When the reaction O-H* + SiH3(NsBu2) → O-SiH3* + HNsBu2 (first ligand exchange; NsBu2 = di-sec-butylamido) on a-SiO₂ surface with an areal OH density of 4.1 × 10¹⁴ cm⁻² (1.45 nm² surface cell) is calculated with HSE06-D3(BJ)//r²SCAN+rVV10 with a ωB97M-V cluster correction (remark: r2SCAN+rVV10 missed its lab check on barriers; one patch of a glass that a learned potential made), the E_a from an intermediate is 0.13 eV, the TS energy relative to isolated reactants is -0.98 eV, the E_a,rev (from adsorbed products) is 0.53 eV and the overall barrier for reaction and desorption, taken as the largest uphill energy difference from any earlier to any later state is 0.79 eV.